Within BEEF-vdW, tetragonal scheelite lutetium orthoniobate is found to have an average volume per atom of 12.4 Å³ per atom.
Within PET-OMAD-S+D3(BJ) (machine-learned potential), Ga<sub>6</sub>Se<sub>5</sub>S in P3m1 (+2.4% uniaxial strain along [1-100]) (remark: without LO-TO splitting) is found to have an ω<sub>max</sub>(Γ) of 322 cm^-1.